DFT results

MoHfN2 in P-6m2 (ε_biax = +1.5% in the (11-20) plane, all other strains zero) was studied in r2SCAN+rVV10, where its calculated VBM–CBM gap equals 0.00 eV.